{"compound": "CuMg2AlSe4", "space_group": "I-4, no. 82", "system": "carriers: holes", "method": "PBEsol, with the gap widened to HSE06's", "high-frequency dielectric constant with the band gap corrected to the HSE06 value": 5.1, "static dielectric constant with the band gap corrected to the HSE06 value": 7.4}
{"compound": "Ba3ScTe5", "space_group": "P6_3/mcm, no. 193", "system": "(21-30) face", "method": "r2SCAN+rVV10", "surface formation energy [J/m²]": 0.55}
{"compound": "Cu2Sn", "space_group": "P63/mmc", "method": "vdW-DF3-opt2", "ΔEf [eV/atom]": 0.16}
{"compound": "K2Sb4O11", "space_group": "C2/m", "system": "(20-1) surface", "method": "r2SCAN", "surface formation energy [J/m²]": 0.75}
{"compound": "Na8Si7O18", "space_group": "R-3m", "method": "r2SCAN", "magnetization M [Bohr magnetons per atom]": 0.00}
{"compound": "Ag3BO3", "space_group": "R-3c", "method": "r2SCAN", "ΔEf [eV/atom]": -1.03}
{"compound": "Fe8Co2Si", "space_group": "C2/m, no. 12", "method": "r2SCAN", "magnetization M [Bohr magnetons per atom]": 2.24}
{"compound": "Ti2V3C4", "space_group": "C2/m, no. 12", "method": "r2SCAN with the coupling to phonons", "electronic heat capacity coefficient γel (r2SCAN functional) [mJ/(mol K²)]": 13.22}